DFT results

r²SCAN gives Ga3NiLa4 (#25) a width of hyperbolic range of 0.00 eV and a mean interband ε2 from 800 to 2500 nm of 36. r²SCAN predicts that InZn5Pt6 (#71) has a width of hyperbolic range of 0.00 eV and a mean interband ε2 from 800 to 2500 nm of 19. r²SCAN predicts that La2IrIn8 (P4/mmm) has a width of hyperbolic range of 0.00 eV and a mean interband ε2 from 800 to 2500 nm of 39. r²SCAN gives AlCu5Sc6 (#65) a width of hyperbolic range of 0.00 eV and a mean interband ε2 from 800 to 2500 nm of 25. r²SCAN+rVV10 gives Sn2Sb (#139) a width of hyperbolic range of 0.00 eV and a mean interband ε2 from 800 to 2500 nm of 64. r²SCAN gives AgPdY (#63) a width of hyperbolic range of 0.00 eV and a mean interband ε2 from 800 to 2500 nm of 40. r²SCAN predicts that NbRhZn2 (Pmmn) has a width of hyperbolic range of 0.00 eV and a mean interband ε2 from 800 to 2500 nm of 38. r²SCAN gives Al4GaAg3Sr2 (#115) a width of hyperbolic range of 0.00 eV and a mean interband ε2 from 800 to 2500 nm of 32. r²SCAN gives Pd3Zr2Mg (#164) a width of hyperbolic range of 0.00 eV and a mean interband ε2 from 800 to 2500 nm of 35. r²SCAN predicts that PtRh6Ni (#123) has a width of hyperbolic range of 0.00 eV and a mean interband ε2 from 800 to 2500 nm of 79. r²SCAN gives Sr3Pt3Zn (Cmcm) a width of hyperbolic range of 0.00 eV and a mean interband ε2 from 800 to 2500 nm of 28. r²SCAN predicts that Ag6MgCa5 (#71) has a width of hyperbolic range of 0.00 eV and a mean interband ε2 from 800 to 2500 nm of 26. r²SCAN predicts that GaMg3Sr4 (#123) has a width of hyperbolic range of 0.00 eV and a mean interband ε2 from 800 to 2500 nm of 23. r²SCAN predicts that Ga2Ru4MgSc (#123) has a width of hyperbolic range of 0.00 eV and a mean interband ε2 from 800 to 2500 nm of 35. r²SCAN gives Ni9MgGe2 (#123) a width of hyperbolic range of 0.00 eV and a mean interband ε2 from 800 to 2500 nm of 60. r²SCAN predicts that Zn5PdTi4 (#123) has a width of hyperbolic range of 0.00 eV and a mean interband ε2 from 800 to 2500 nm of 41. r²SCAN predicts that AuAgPt (#12) has a width of hyperbolic range of 0.00 eV and a mean interband ε2 from 800 to 2500 nm of 31. r²SCAN predicts that Al6ZnCuLa2 (#99) has a width of hyperbolic range of 0.00 eV and a mean interband ε2 from 800 to 2500 nm of 45. r²SCAN gives FeMn4Zr5 (#123) a width of hyperbolic range of 0.00 eV and a mean interband ε2 from 800 to 2500 nm of 30. r²SCAN gives Zn6AuMg2 (#12) a width of hyperbolic range of 0.00 eV and a mean interband ε2 from 800 to 2500 nm of 56. r²SCAN predicts that SnAu2Sr2 (#71) has a width of hyperbolic range of 0.00 eV and a mean interband ε2 from 800 to 2500 nm of 31. r²SCAN predicts that Sn2Au2Ba (#139) has a width of hyperbolic range of 0.00 eV and a mean interband ε2 from 800 to 2500 nm of 23. r²SCAN predicts that TbCu4Al8 (I4/mmm) has a width of hyperbolic range of 0.00 eV and a mean interband ε2 from 800 to 2500 nm of 58. r²SCAN gives SnIr4Mg3 (#47) a width of hyperbolic range of 0.00 eV and a mean interband ε2 from 800 to 2500 nm of 15.